Simulation summary

| compound | case | functional | remark | C_Q(⁶⁷Zn) [MHz] | asymmetry η_Q of the quadrupole coupling tensor |
|---|---|---|---|---|---|
| amorphous indium gallium zinc oxide with an atomic ratio of In:Ga:Zn = 1:4:1 | Zn atom (bonded to 4 O; 2.41 Å from the defect) at interstitial H (charge +1; as a hydroxyl; nearest metals Ga at 2.2 Å, Zn at 2.4 Å, Ga at 2.7 Å, In at 2.8 Å and In at 2.9 Å) | r²SCAN | such values missed their lab check; a learned potential made the glass | -19.7 | 0.70 |